{"compound": "ThAg₂Cs₂S₄", "space_group": "C2/m", "method": "r2SCAN+D4", "average electron effective mass [mₑ]": 0.68}